First-principles data

With SevenNet-0+D3(BJ) (machine-learned potential), we obtain for Al3InP4S12Se4 in P1 an arithmetic mean of the Voigt and Reuss shear moduli of 10.24 GPa, an E_VRH of 27.20 GPa, a ν (Hill average) of 0.328, a polycrystalline longitudinal sound velocity of 3.570 km/s, a transverse elastic wave velocity in the polycrystal of 1.807 km/s and an elastic Debye temperature θD of 213.6 K.